With r²SCAN+U, we obtain for Ni3O4 (space group No. 55) a magnetic moment per atom of 0.00 μB/atom.
Calculations on Mg(BF4)2 (space group No. 4) with r2SCAN yield a clamped-ion permittivity ε∞ computed with the r2SCAN functional of 1.70.
Calculations on CaCo2Sb2 (space group I4/mmm) with r2SCAN yield a cell volume per atom of 20.0 Å³ per atom.
Calculations on Cs4BSe2I3 (space group No. 123) with r2SCAN yield a D_calc of 3.94 g/cm³, an energy above the lowest-energy combination of other phases of 45 meV atom⁻¹ and a cohesive energy (E_coh) of 3.12 eV atom⁻¹.
With r²SCAN+rVV10, we obtain for Cs2CaScI6 (space group Imm2) a cell volume per atom of 42.3 Å³ per atom.
With r²SCAN+rVV10, we obtain for BPS4 (space group No. 23) a magnetic moment per atom of 0.00 μB/atom.
With r²SCAN+rVV10, we obtain for RbNi2Se2 (space group No. 139) a D_calc of 5.78 g/cm³, an energy above the lowest-energy combination of other phases of 42 meV atom⁻¹, a cohesive energy (E_coh) of 3.84 eV atom⁻¹ and a density of states at the Fermi energy of 0.59 per eV per atom.
Calculations on FeCr2Cl6 (space group No. 58) with r²SCAN+U yield a cell volume per atom of 22.5 Å³ per atom.
Calculations on MgBeO2 (space group No. 152) with DD-r²SCANH yield a calculated band gap of 8.75 eV.
With LDA, we obtain for Ba2SrSnN (space group No. 166) a D_calc of 5.57 g/cm³ and a density of states at the Fermi energy of 0.89 per eV per atom.
Calculations on Na2GeSe3 (space group No. 12) with r2SCAN yield a magnetic moment per atom of 0.00 μB/atom.
Calculations on hocartite (Ag2FeSnS4) with PBE yield a D_calc of 4.65 g/cm³, an energy above the lowest-energy combination of other phases of 87 meV atom⁻¹ and a cohesive energy (E_coh) of 3.43 eV atom⁻¹. In experiments on it, the density is 4.77 g/cm³ (hocartite, calculated for ideal formula, X-ray cell).